clean Ru(0001), reaction HfCp(NMe2)3 → C11H22HfN3* + H* (by C-H scission; HfCp(NMe2)3 = (cyclopentadienyl)tris(dimethylamido)hafnium) at a full inhibitor layer of 2,2,6,6-tetramethyl-3,5-heptanedione (enol) (bound by Hthd → C11H19O2* + ½ H2; 1.9 per nm²), less one molecule per cell,, 1.57 nm² cell; r²SCAN+rVV10 (remark: not checked against measurements; the inhibitors move aside, over an unknown barrier); transition-state energy relative to the separated reactants: -1.40 eV; energy barrier with respect to the adsorbed state: 0.79 eV; shift of the transition-state energy by the inhibitor, inhibited less uninhibited surface, each at its best site: 1.65 eV; ΔEr for forming the adsorbed products from the non-interacting reactants: -2.46 eV
Ni₂Si (nickel silicide) in Pnma, stoichiometric crystal; RPBE + transition-state theory with r²SCAN vibrations (remark: the same calculation in r2SCAN missed its lab check on diffusion in compounds; a lower path may exist); diffusion activation energy Q of Ni along [100] for net transport, not tracer diffusion, at 300 °C: 1.98 eV; log₁₀(Da / cm² s⁻¹) for net Ni transport at 100 °C (non-tracer): -28.5; log₁₀(Da / cm² s⁻¹) for net Ni transport at 300 °C (non-tracer): -19.2; log₁₀(Da / cm² s⁻¹) for net Ni transport at 400 °C (non-tracer): -16.6
gas-phase ligand exchange via proton transfer MoCl₅ + HN(CH₃)₂ → Mo(N(CH₃)₂)Cl₄ + HCl; PW6B95-D3(BJ)//ωB97X-D3(BJ) (remark: the same calculation in ωB97M-V missed its lab check on transition metals' reaction enthalpies); ΔH of reaction at 298 K: -37.3 kJ mol⁻¹
SiH₂F-GeH₃ + H₂O₂ reaction in water (Si–Ge bond oxidation, cluster model of SiGe), 3 further explicit waters, etchant at 1 mol/L, multistep oxidation; ωB97M-V/SMD//B3LYP-D4 (remark: this method missed its lab check); Gibbs free energy of association of the separated reactants into the reactant complex at 25 °C: 21.2 kJ mol⁻¹; first transition-state Gibbs energy referenced to infinitely separated reactants (silicon–oxygen bond formation and 2 hydrogen transfers, 25 °C): 48.5 kJ mol⁻¹; ΔGIM relative to the sum of the isolated reactants (adduct intermediate, T = 25 °C): 45.0 kJ mol⁻¹; Gibbs energy of the second transition state relative to the separated reactants (Ge-O forms, Si-Ge breaks, O-O breaks and 2 H transfers, 25 °C): 85.7 kJ/mol; relative Gibbs energy of the post-reaction complex (25 °C, separated reactants as zero): -438.4 kJ mol⁻¹
aqueous conversion of [Hf(C3H2O4)2(H2O)3] (distorted pentagonal bipyramidal, singlet, ligand bound by 4 carboxyl O) to [Hf(C3H2O4)(C3H3O4)(OH)(H2O)3] (pentagonal bipyramidal, singlet, ligand bound by 3 carboxyl O, protonated at carboxyl O), balanced by liquid water; ligand, in any protonation state: malonate; r²SCAN-D4/SMD//B3LYP-D4 with no outer waters (remark: not checked against measurements); standard Gibbs free energy change at 25 °C: 6.2 kJ mol⁻¹
ZrO₂ in the tetragonal P42/nmc structure with Al replacing 3.12% of the cations and F replacing 1.56% of the anions, stress-free, one quasi-random Zr31AlO63F cell; PBEsol (remark: the same calculation in r2SCAN+rVV10 missed its lab check); direction-averaged clamped-strain static permittivity: 48.1; lowest eigenvalue of the clamped static dielectric tensor: 20.2; intermediate principal static dielectric constant (strain-clamped): 61.1; largest principal low-frequency dielectric constant, clamped (fixed strain): 63.0
initially bare α-quartz SiO2(0001), closed by siloxane bridges, after adsorbing 2.8 HBr per nm², 1.44 nm² cell; r²SCAN+rVV10 (remark: a rebuilt layer, which a real surface needn't reach); pre-modification mean Bader charge of surface Si that becomes bonded to 1 added Br: 3.35 e; mean net atomic charge (Bader) after modification, surface Si with 1 added Br neighbours: 3.25 e; mean Si–O back-bond length before modification, for back bonds that stay intact, surface Si bonded to 1 of the added Br: 1.607 Å; ⟨d(Si–O)⟩ of the intact back bonds after modification for surface Si bonded to 1 of the added Br atoms: 1.611 Å
neutral B atom interacting with a neutral Sb atom in vacuum, lowest electronic state found, classical scattering by the repulsive part of the potential, by centre-of-mass energy; scalar-relativistic LDA (remark: not checked against measurements); σm at 100 eV: 2.62 Å²; σm at 300 eV: 1.47 Å²; σm at 1000 eV: 0.691 Å²; σm at 3000 eV: 0.293 Å²
t-phase (P42/nmc) HfO₂ with Zr dopants on 25% of cation sites filling adjacent cation planes in turn, planes normal to b in the polar phase, stress-free, Hf24Zr8O64 cell; HSE06 (remark: not checked against measurements); average ion-clamped dielectric constant ε∞: 4.54
monoclinic HfO2 in P21/c, N on O's site next to N on O's site, charge -1, spin 1/2, on the O site with 4 Hf at a mean 2.20 Å and the O site with 4 Hf at a mean 2.20 Å, about Ci symmetry, nucleus: O with 3 Hf at 2.04 to 2.12 Å, 4.29 Å from the atom with the most spin, mean of 2 alike; r²SCAN on HSE06 geometries (remark: this charge is never the stable one; in a test radical the isotropic part was over 25% off the all-electron value); ¹⁷O isotropic hyperfine coupling constant: -2.34 MHz; A_dip(¹⁷O) (A∥ = A_iso + 2A_dip): -0.91 MHz
SiHF₂ adsorbed on Si-terminated TiSi₂(111) (Strukturbericht C54); rev-vdW-DF2 (remark: this method missed its lab check); formation energy E_f with respect to gaseous HF, SiH₄ and H₂: -2.90 eV
diamond (C), In_C center, charge +1, 2 unpaired electrons, no free-carrier scattering, 1e20 defects/cm³; HSE06 (partly with r²SCAN force constants) + T-matrix and Boltzmann transport (remark: the same calculation in r2SCAN missed its lab check on dopants that give free carriers; leaves out scattering by the defect's spin or reorientation; rough, as its spin state depends on the k-points); mean phonon scattering rate at 4 THz due solely to defect-induced IFC changes: 1.6 ns⁻¹; mean phonon scattering rate at 6 THz due solely to defect-induced IFC changes: 9.9 ns⁻¹; mean phonon scattering rate at 8 THz due solely to defect-induced IFC changes: 42 ns⁻¹; mean phonon scattering rate at 12 THz due solely to defect-induced IFC changes: 310 ns⁻¹; mean phonon scattering rate at 16 THz due solely to defect-induced IFC changes: 250 ns⁻¹; mean phonon scattering rate at 24 THz due solely to defect-induced IFC changes: 130 ns⁻¹
amorphous InGaZnO₄ with a low mass density of 4.75 g cm⁻³, Zn atom (bonded to 4 O; 3.78 Å from the defect) at an O vacancy (charge 0; the missing O was bonded to 3 In and 1 Ga; nearest metals In at 2.0 Å, Ga at 2.0 Å, In at 2.2 Å, In at 2.5 Å and Zn at 3.5 Å); HSE06 on r²SCAN geometries (remark: such values missed their lab check; a learned potential made the glass); ⁶⁷Zn NMR quadrupolar coupling parameter C_Q: 30.9 MHz
thiophene adsorbed on bare NiAl(110), coverage 1.08 per nm², intact; rev-vdW-DF2; shortest S(adsorbate)-Ni(surface) bond length: 2.22 Å
Mo(PF₃)₆(ads) on hex. MoSi₂(101̄1) (Si-term.); rev-vdW-DF2; ΔZPVE on adsorption: 0.02 eV; net charge of the adsorbed species by Bader analysis: -0.11 e; work-function difference between the surface with and without the adsorbate, one adsorbate per 1.78 nm²: -0.01 eV; highest harmonic wavenumber of the adsorbate: 911 cm^-1
the reaction AlH(Me-amd)* → AlH* + Me-amd* on Ni(111), Me-amd: N,N'-dimethylacetamidinate; harmonic transition-state theory on rev-vdW-DF2 (remark: this method missed its lab check on barriers); log10 of the forward rate coefficient in s⁻¹ at 200 °C: 9.7; log10 of the forward rate coefficient in s⁻¹ at 300 °C: 10.5; log10 of the forward rate coefficient in s⁻¹ at 400 °C: 11.1; log10 kb (s⁻¹ per site, unit coverages) at 300 °C: 11.5
Mo(NH₃)Cl₃* → MoCl₃* + NH₃* on the Mo/N-terminated β-Mo₂N(001) surface; harmonic transition-state theory on optB88-vdW//rev-vdW-DF2 (remark: the same calculation in rev-vdW-DF2 missed its lab check on barriers; the program warned about an electronic state; the barrier may be far too high, as the path may not begin at the reactant's lowest pose); log10 kb (s⁻¹ per site, unit coverages) at 300 °C: 6.0
wurtzite Al0.75Sc0.25N with La on 16.7% of the cation sites, (0001) film at 0% biaxial strain, one quasi-random Al28Sc12La8N48 cell; r²SCAN+rVV10 (remark: this method missed its lab check); ε∞ perpendicular to c: 5.69; electronic contribution-only relative permittivity ε∞,33, 3 ∥ c: 5.79
H/4H-SiC(0001) (1 ML, Si on-top sites), band of the rock of CH3 bonded to Si (the highest in wavenumber of 3 such; 3 modes per cell) at the reacting site after the step Si-H* + SiMe3(NMe2) → Si-SiMe3* + HNMe2, 1.0 nm² cell; rev-vdW-DF2 (remark: not checked against measurements; the product may have lower forms); IR intensity per cell with the field normal to the surface: 42 km/mol
gas-phase reaction Cu(OtBu) → Cu(OH) + Me2C=CH2; transition-state theory on CCSD(T)//PBE0-D3(BJ) (remark: not checked against measurements); log10 k∞ (s⁻¹) at 200 °C: -12.4; log10 k∞ (s⁻¹) at 300 °C: -7.9; log10 k∞ (s⁻¹) at 400 °C: -4.7
the reaction SiH3N(C(CH3)(NCH3))(CH3)* → SiH2N(C(CH3)(NCH3))(CH3)* + H* on Cu(111); harmonic transition-state theory on r²SCAN+rVV10//rev-vdW-DF2 (remark: the same calculation in rev-vdW-DF2 missed its lab check on barriers; it probably has a faster way to split); log10 of the forward rate coefficient in s⁻¹ at 200 °C: 13.0; log10 of the forward rate coefficient in s⁻¹ at 300 °C: 13.1; log10 of the forward rate coefficient in s⁻¹ at 400 °C: 13.1; log10 kb (s⁻¹ per site, unit coverages) at 300 °C: 7.3; common logarithm of the reaction probability per molecule striking the surface from the gas at 300 °C: 0.0
Si(100)-(2×1) with one Si–OH and one Si–H on every dimer (same-side OH ordering along the row), reaction O-H* + ZrCl4 → O-ZrCl3* + HCl (first ligand exchange), 1.18 nm² cell; transition-state theory on rev-vdW-DF2//r²SCAN+rVV10 (remark: r2SCAN+rVV10 missed its lab check on barriers); lg(r/s⁻¹) per vacant site for reaction from the gas phase at 400 °C and 1 Torr: 4.4; log10 of the first-order rate constant in s⁻¹ for barrier crossing from the adsorbed state at 100 °C: 6.0; log10 of the first-order rate constant in s⁻¹ for barrier crossing from the adsorbed state at 200 °C: 7.4; log10 of the first-order rate constant in s⁻¹ for barrier crossing from the adsorbed state at 300 °C: 8.4; log10 of the first-order rate constant in s⁻¹ for barrier crossing from the adsorbed state at 400 °C: 9.0
Ni/Si-terminated NiSi(111) with adsorbed CH₃OH; optB88-vdW//rev-vdW-DF2 (remark: the same calculation in rev-vdW-DF2 missed its lab check); adsorption energy E_ads (negative = bound): -0.84 eV; formation energy E_f with respect to gaseous CH₄, H₂O and H₂: 0.31 eV
antipolar Pbca phase of Hf₀.₅Zr₀.₅O₂ with Fe substituted on 12.5% of the cation sites and 3.12% of the O sites vacant for charge compensation, stress-free, one quasi-random Hf14Zr14Fe4O62 cell; r²SCAN+rVV10; mean net Bader charge of Fe: 1.86 e; mean net Bader charge of Hf: 2.72 e; mean net Bader charge of Zr: 2.69 e; mean net Bader charge of O: -1.34 e